DFT results

[ωB97M-V//ωB97X-D3(BJ)] gas-phase ligand exchange TiCpCl3 + Si2H6 → TiHCpCl2 + SiH3SiH2Cl: Eckart tunneling factor at the highest transition state (100 °C) = 1, Eckart tunneling factor at the highest transition state (200 °C) = 1, Eckart tunneling factor at the highest transition state (300 °C) = 1, Eckart tunneling factor at the highest transition state (400 °C) = 1
[r²SCAN] amorphous InGaZnO4 (cooled at 3 K/ps), Zn atom (with a share of the trapped electrons; neighbours O at 2.01, 2.01 and 2.01 Å; nearest metal In at 2.57 Å; 4.3 Å from the defect) at interstitial H (charge -1; as a hydroxyl; nearest metals Ga at 2.4 Å, In at 2.4 Å, Zn at 2.4 Å, In at 2.7 Å and Ga at 3.4 Å) (remark: such values missed their lab check; a learned potential made the glass; metals trap two of the electrons, and in HSE06 such forms are almost never as stable as charge +1; includes a lasting rearrangement of the glass): quadrupole coupling C_Q of ⁶⁷Zn = 7.7 MHz, field-gradient asymmetry η = 0.25
[r2SCAN ΔSCF on r2SCAN+rVV10 geometries] bare monoclinic HfO2(-111), O atom (bonded to N, and to Hf of the surface) of intact adsorbed N2O, coverage 0.76 per nm² (remark: its lab check passed, but had no case like this): initial-state part of the O 1s shift (relative to the substrate's own line) = 3.80 eV
[one-shot HSE06 on r2SCAN+rVV10 orbitals and geometries] free-standing (101) slab of nonpolar orthorhombic (Pbcn) ZrO2 with 8 cation layers, Miller indices referred to a 5.0 × 5.6 × 5.2 Å cell, 2 H2O adsorbed per 41 Å² surface cell on each side (remark: the same calculation in r2SCAN+rVV10 missed its lab check; the Pbcn crystal isn't quite a minimum; it may have no barrier to the lower form; only metastable): surface energy (mean of both faces, relative to the crystal and free H2O at 0 K) = 0.26 J/m²
[B2GP-PLYP-D3(BJ)//ωB97X-D3(BJ)] gas-phase dissociative electron attachment e⁻ + Mo(EtCp)(CO)2 → Mo(EtCp)(CO)⁻ + CO (remark: not checked against measurements; a ground state's spin is unsure; spin-contaminated; an electronic state is unsure): thermochemical threshold energy at 0 K = 1.55 eV
[RPA+rSE@PBEsol//r2SCAN+rVV10] AlCl3 adsorbed on an amorphous SiO2 surface with 2.1 –OTMS and 2.1 OH per nm², 0.69 intact molecules per nm² (remark: not checked against measurements; distant slab atoms move, so it may depend on the cell's size; one small patch, and a learned potential made the glass; counts from the monomer, though the vapour can be largely dimers; the surface is metastable, as it has a lower form): adsorption energy (negative if bound) = -1.66 eV
[r²SCAN] amorphous InZnO_x (In/Zn = 1/1), O atom (bonded to 3 In and 1 Zn; 3.08 Å from the defect) at interstitial H (charge +1; as a hydroxyl; nearest metals In at 2.6 Å, Zn at 2.6 Å, In at 2.7 Å, In at 2.9 Å and In at 3.0 Å) (remark: not checked against measurements; a learned potential made the glass; includes a lasting rearrangement of the glass; without the cell's charged background, about 0.2 eV higher per unit of positive charge; with the core hole its sign may differ): initial-state O 1s binding-energy shift (relative to its element's mean in the defect-free film) = 0.18 eV, initial-state O 1s binding-energy shift (relative to the same atom without the defect) = 0.08 eV
[ωB97X-D3(BJ)] gaseous Al(CF3)2⁻, singlet, anion of: bis(trifluoromethyl)aluminium: Hirshfeld charge on the Al atom = -0.09 e, Hirshfeld charge on each trifluoromethyl ligand = -0.46 e
[r2SCAN with spin–orbit coupling] Y2B3C2 (Cmmm), r2SCAN structure, axes a < c < b: mean Fermi velocity = 6.26 ×10⁵ m/s
[HSE06-D3(BJ)//r2SCAN+rVV10] α-AlF3(01-12) with a single AlF3 ad-unit, reaction Al* + 3 F* + 2 Zn(C2H5)2(g) → AlF(C2H5)2(g) + 2 ZnF(C2H5)(g) at the added Al atom (originally bonded to 5 F), 1.92 nm² surface cell (remark: r2SCAN+rVV10 missed its lab check on which materials etch): overall reaction energy per atom removed = 4.50 eV
[ωB97M-V//ωB97X-D3(BJ)] gaseous CoOBr, name: bromooxocobalt (remark: not checked against measurements): vertical electron affinity = 2.93 eV, adiabatic electron affinity = 2.98 eV, anion vertical detachment energy = 3.06 eV
[CCSD(T)//ωB97X-D3(BJ)] gas-phase proton-transfer reaction TaF5 + HI → TaF4I + HF (remark: the same calculation in ωB97M-V missed its lab check on transition metals' reaction enthalpies): reaction enthalpy at 298 K = 46.5 kJ/mol
[optB88-vdW//r2SCAN+rVV10] NH2/NH-terminated amorphous Si3N4 (4.3 NH2/nm², 4.3 NH/nm²), reaction N-H* + Hf(NMe2)4 → N-Hf(NMe2)3* + HNMe2 (Hf(NMe2)4 = tetrakis(dimethylamido)hafnium), 1.16 nm² supercell (remark: r2SCAN+rVV10 missed its lab check on barriers; crowded by its periodic images; its edge-sharing tetrahedra may be unusually reactive; one patch of a glass that a learned potential made; the adsorbed molecule has a nearly broken bond; the slab has a lower form): activation barrier (from the adsorbed state) = 0.35 eV
[B2GP-PLYP-D3(BJ)//ωB97X-D3(BJ)] gas-phase electron-impact dissociative ionization TaOBr2 + e⁻ → Br⁺ + TaOBr + 2e⁻ (remark: not checked against measurements; a ground state's spin is unsure): thermochemical threshold energy at 0 K = 16.34 eV
[transition-state theory on r2SCAN+rVV10] a-WO3 with 4.1 OH/nm² (W native oxide model), reaction O-H* + MoO2Cl2 → O-MoO2Cl* + HCl at a full inhibitor layer of ethanol (bound by EtOH + OH* → C2H5O* + H2O; 3.4 per nm²), 1.46 nm² supercell, gas pressure 10 Pa (remark: not checked against measurements; one patch of a glass that a learned potential made; with estimated vibrations): log10 of the net rate per site in s⁻¹, ignoring competing reactions (250 °C) = -3.2, log10 of the net rate per site in s⁻¹, ignoring competing reactions (400 °C) = -2.5, log10 of the net rate per site in s⁻¹, ignoring competing reactions (550 °C) = -2.0
[r²SCAN] 61-degree asymmetric boundary joining the (-7 -1 2) and (-5 3 2) faces of two MnP-type RhSi grains (remark: a lower structure may exist): radius of the largest interstitial hole, to the nearest nucleus = 2.20 Å